According to HSE06, ZrNb<sub>2</sub>Te<sub>6</sub> (P-31m) has a near-Fermi-level density of states (DOS, window half-width ≈ 0.2 eV) of 0.528 states/eV per atom. At the HSE06 level, Cu3Au-type ScIr<sub>3</sub> shows a near-Fermi-level density of states (DOS, window half-width ≈ 0.2 eV) of 0.790 states/eV per atom and a ⟨v<sub>F</sub>⟩ of 4.580 10⁵ m/s. According to rVV10, tin sesquiselenide (Sn<sub>2</sub>Se<sub>3</sub>) (P-3m1) has a near-Fermi-level density of states (DOS, window half-width ≈ 0.2 eV) of 0.464 states/eV per atom. At the vdW-DF3-opt2 level, B2 ruthenium aluminide shows a near-Fermi-level density of states (DOS, window half-width ≈ 0.2 eV) of 0.797 states/eV per atom and a ⟨v<sub>F</sub>⟩ of 5.548 10⁵ m/s. According to TM, FePt4 (I4/m) has a near-Fermi-level density of states (DOS, window half-width ≈ 0.2 eV) of 1.246 states/eV per atom, a spin polarization near the Fermi level of -21.17 % and a maximum local spin moment of 3.194 μB. At the WC level, damiaoite (PtIn<sub>2</sub>) (under uniaxial strain of +1.5% in the [110] direction) shows a near-Fermi-level density of states (DOS, window half-width ≈ 0.2 eV) of 0.382 states/eV per atom, a ⟨v<sub>F</sub>⟩ of 11.31 10⁵ m/s, a strain-induced change in total energy of 1.330 meV per atom and a longitudinal stress in uniaxial tension (+) or compression (−) of 1.159 GPa. According to r²SCAN, Ge3SeS5 (P3m1) (on the lattice of Pt3SeS5) has a near-Fermi-level density of states (DOS, window half-width ≈ 0.2 eV) of 0.073 states/eV per atom. At the LDA level, SrAu<sub>2</sub>Al<sub>3</sub> (P6/mmm) shows a near-Fermi-level density of states (DOS, window half-width ≈ 0.2 eV) of 0.349 states/eV per atom. At the HSE03 level, MoNiAl<sub>2</sub> (Fm-3m) (under biaxial strain of +1% in the (001) plane) shows a near-Fermi-level density of states (DOS, window half-width ≈ 0.2 eV) of 0.710 states/eV per atom, a ⟨v<sub>F</sub>⟩ of 4.844 10⁵ m/s and an average of the two in-plane principal stresses (tension taken as positive) of 2.473 GPa. According to LDA, TaRh<sub>2</sub>Cu (Fm-3m) has a near-Fermi-level density of states (DOS, window half-width ≈ 0.2 eV) of 0.244 states/eV per atom and a ⟨v<sub>F</sub>⟩ of 4.880 10⁵ m/s. According to PBEsol, Ta<sub>3</sub>HfC<sub>4</sub> (Pmmm) (at the lattice parameters of Ta<sub>3</sub>TiC<sub>4</sub>) has a near-Fermi-level density of states (DOS, window half-width ≈ 0.2 eV) of 0.305 states/eV per atom. According to LAK, Sc<sub>2</sub>ZrN<sub>3</sub> (Immm) (under uniaxial strain of -1.5% in the [010] direction) has a near-Fermi-level density of states (DOS, window half-width ≈ 0.2 eV) of 0.183 states/eV per atom. According to AM05, MgZnRh<sub>2</sub>N<sub>2</sub> (P4/mmm) has a near-Fermi-level density of states (DOS, window half-width ≈ 0.2 eV) of 0.640 states/eV per atom. At the PBEsol level, Pt<sub>5</sub>SnP (P4/mmm) shows a near-Fermi-level density of states (DOS, window half-width ≈ 0.2 eV) of 0.359 states/eV per atom. At the LDA level, SrCaAu<sub>2</sub>Sn<sub>2</sub> (P-3m1) shows a near-Fermi-level density of states (DOS, window half-width ≈ 0.2 eV) of 0.337 states/eV per atom. According to r2SCAN-L, La<sub>2</sub>Y<sub>2</sub>Ge<sub>2</sub>O (I4/mmm) (at the lattice parameters of La<sub>2</sub>Y<sub>2</sub>Sn<sub>2</sub>O) (remark: doubtful: the average over energy may be far from the value at the Fermi level itself, and can even change the other way) has a near-Fermi-level density of states (DOS, window half-width ≈ 0.2 eV) of 1.094 states/eV per atom. At the BEEF-vdW level, AuSn2 (Pnnm) (+4.5% biaxial strain in the (010) plane) (remark: doubtful: it relaxed to a cell whose proportions differ from the given one's by over 8%) shows a near-Fermi-level density of states (DOS, window half-width ≈ 0.2 eV) of 0.458 states/eV per atom, a strain-induced change in total energy of 4.417 meV per atom and an average of the two in-plane principal stresses (tension taken as positive) of 0.260 GPa. According to r²SCAN, FeNi<sub>2</sub>Cu (P4/mmm) has a near-Fermi-level density of states (DOS, window half-width ≈ 0.2 eV) of 0.625 states/eV per atom, a ⟨v<sub>F</sub>⟩ of 4.667 10⁵ m/s, a spin polarization near the Fermi level of -55.06 % and a maximum local spin moment of 2.991 μB. According to AM05, CaNi<sub>3</sub>ZnAl (P2/m) has a near-Fermi-level density of states (DOS, window half-width ≈ 0.2 eV) of 0.561 states/eV per atom. At the optB88-vdW level, ScNb<sub>3</sub>Zr<sub>2</sub> (P-62m) (at the lattice parameters of ScHf<sub>3</sub>Zr<sub>2</sub>) shows a near-Fermi-level density of states (DOS, window half-width ≈ 0.2 eV) of 1.399 states/eV per atom. According to HSE12, TaCu<sub>3</sub> (Pm-3m) (at the lattice parameters of VCu<sub>3</sub>) has a near-Fermi-level density of states (DOS, window half-width ≈ 0.2 eV) of 0.732 states/eV per atom and a ⟨v<sub>F</sub>⟩ of 3.219 10⁵ m/s. At the optB88-vdW level, MgZr<sub>2</sub>Rh (P4mm) (under uniaxial strain of +1.5% in the [110] direction) shows a near-Fermi-level density of states (DOS, window half-width ≈ 0.2 eV) of 0.514 states/eV per atom, a ⟨v<sub>F</sub>⟩ of 3.964 10⁵ m/s, a strain-induced change in total energy of 1.520 meV per atom and a longitudinal stress in uniaxial tension (+) or compression (−) of 1.786 GPa. At the WC level, MgLu<sub>3</sub>O (Pm-3m) (at the lattice parameters of MgLa<sub>3</sub>O) shows a near-Fermi-level density of states (DOS, window half-width ≈ 0.2 eV) of 0.841 states/eV per atom. According to LDA, SrAg<sub>2</sub>P<sub>2</sub> (I4/mmm) has a near-Fermi-level density of states (DOS, window half-width ≈ 0.2 eV) of 0.373 states/eV per atom.